With rev-vdW-DF2, we obtain for the band of the torsion of OH bonded to Si (one mode per cell) at the reacting site after the step Mg-O-H* + HfCl4 → Mg-O-HfCl3* + HCl (earlier: MgCp2 binds at O-H and loses Cp as CpH, then H2O replaces the grafted group's Cp with OH, releasing CpH) on α-cristobalite SiO2(101) with 4.9 single silanols per nm² (1.6 nm² cell) (remark: such values missed their lab check in r2SCAN+rVV10; the product may have lower forms; less sure, as it couples to atoms that were held) a harm. freq. of 452 cm^-1.